Computed values

## CoNi3Se4 (P-43m)
HSE results
remark: doubtful
theoretical band gap: 0.00 eV

## H6IrLi2Na (P-3m1)
HSE results
theoretical band gap: 4.49 eV